- one Ta adatom on the Mo(110) surface biaxially compressed by 3%: DFT-PBEsol (remark: not checked against measurements) E_a for hopping along the fast-diffusion direction 0.494 eV